DFT results

PBE predicts that Pb6SSe2Te3(010) surface (C2/m, #12) (19.9 Å film) has an ionization energy of 4.59 eV. PBE gives the (100) surface of AlGaN2 (P-4m2) (11.0 Å film) an ionization energy of 5.55 eV. PBE gives the (11-20) surface of InAlSb2 (R3m) (4.5 Å film) an ionization energy of 4.98 eV. r2SCAN gives the (11-20) surface of InGaSb2 (P3m1) (4.5 Å film) an ionization energy of 5.24 eV. PBE gives a sheet of Ge3AsP2 (remark: doubtful) an ionization energy of 5.50 eV. rSCAN predicts that a neutral vacant Te site (site 4 of 6) in a sheet of Bi3SbTe6 (20-atom cell) has an ionization energy of 4.72 eV. PBE+D3(BJ) gives an isolated sheet of Ga2TeSe (P3m1, #156) (1 layer) (remark: doubtful) an ionization energy of 5.05 eV. HSE06@PBE gives an isolated sheet of WSSe (P-3m1, #164) (1 layer) (remark: doubtful) an ionization energy of 5.93 eV. LDA predicts that an isolated sheet of MoSeTe (P63mc, #186) (2 layers) (remark: doubtful) has an ionization energy of 4.38 eV. r2SCAN gives the (0001) surface of Al2O3 (P3121) (11.0 Å film) an ionization energy of 7.34 eV. HSE06@PBE predicts that an isolated sheet of WMoSe4 (Pmmn, #59) (1 layer) has an ionization energy of 5.32 eV. LAK predicts that Pb2SSe(11-20) surface (R-3m, #166) (8.5 Å film) has an ionization energy of 4.79 eV.